{"formula": "Ti(OtBu)4 adsorbed on α-cristobalite SiO2(101) with 4.9 single silanols per nm²", "case": "adsorbed without dissociation, 0.61/nm²", "xc": "ωB97M-V//r²SCAN+rVV10", "remark": "the same calculation in r2SCAN+rVV10 missed its lab check", "energy of adsorption, negative when adsorption is favorable [eV]": -1.36}
{"formula": "hexagonal gallium(III) nitride", "case": "(Vac_Ga + F_i) complex, charge -2, atom: N with 1 F at 1.47 Å and 3 Ga at 1.95 to 1.96 Å, 1.5 Å from the defect", "xc": "PBEsol ΔSCF on r²SCAN geometries", "remark": "such values missed their lab check", "N 1s core-level shift (CLS) referenced to the ideal bulk crystal [eV]": 1.15}
{"formula": "silicon", "sg": "Fd-3m, no. 227", "case": "ordered alloy with Zn substituting for 1 of 16 Si atoms, charge-neutral Si15Zn cell with F-43m symmetry, under [111] uniaxial tensile stress, remaining stresses zero", "xc": "r2SCAN meta-GGA", "volume change at 1% tensile strain [%]": 0.5, "volume change at 2.5% tensile strain [%]": 1.1, "volume change at 5% tensile strain [%]": 2.2, "volume change at 7.5% tensile strain [%]": 3.6, "volume change at 10% tensile strain [%]": 5.3, "volume change at 12.5% tensile strain [%]": 7.2}
{"formula": "In-doped layered hexagonal GaN (33.3% of cation sites, layers held flat)", "case": "in-plane lattice fixed to that of wurtzite (0001) at +2% biaxial strain, one Ga32In16N48 special quasirandom structure", "xc": "r²SCAN+rVV10", "volume per cation site [Å^3]": 24.62, "axial ratio": 1.497, "half the trace of the in-plane stress tensor (tensile positive) [GPa]": -8.0}
{"formula": "an isolated pair of neutral Sn and Lu atoms", "case": "lowest electronic state found, head-on collision, by centre-of-mass energy", "xc": "scalar-relativistic Hartree-Fock", "remark": "not checked against measurements", "minimum approach distance at an energy of 1 eV [Å]": 2.303, "minimum approach distance at an energy of 3 eV [Å]": 2.153, "minimum approach distance at an energy of 10 eV [Å]": 1.856, "minimum approach distance at an energy of 30 eV [Å]": 1.558, "minimum approach distance at an energy of 100 eV [Å]": 1.245, "minimum approach distance at an energy of 300 eV [Å]": 0.977}
{"formula": "4H-silicon carbide", "case": "(B_Si + B_Si) complex, 4H polytype, charge 0, on the Si site with 4 C at 1.89 to 1.90 Å, atom: B with 4 C at 1.60 to 1.98 Å, part of the defect", "xc": "r2SCAN meta-GGA", "B Bader charge q (ground state) [e]": 1.71}
{"formula": "a-InGaZnO (In:Ga:Zn = 4:2:3)", "case": "In atom (with a share of the trapped electrons; neighbours O at 2.11, 2.18, 2.35, 2.42 and 2.43 Å; nearest metal Ga at 2.90 Å; 1.76 Å from the defect) at an O vacancy (charge 0; the missing O was bonded to 2 In and 1 Ga; nearest metals Ga at 1.6 Å, In at 1.8 Å, In at 1.9 Å, In at 3.1 Å and Ga at 3.3 Å)", "xc": "HSE06 on r²SCAN geometries", "remark": "such values missed their lab check, which had only other elements; a learned potential made the glass", "¹¹⁵In C_Q [MHz]": -230, "electric-field-gradient (EFG) asymmetry η": 0.83}
{"formula": "SiCl3N(CH3)2 on Co/Si-terminated CoSi(100)", "xc": "r²SCAN+rVV10//rev-vdW-DF2", "remark": "the same calculation in rev-vdW-DF2 missed its lab check; an adsorbed state has a lower form, perhaps behind a barrier; the slab's lower magnetic state isn't used", "E_ad (negative = bound) [eV]": -1.17, "ΔE_f (references: CH4(g), NH3(g), SiH4(g), HCl(g), H2(g)) [eV]": -2.17}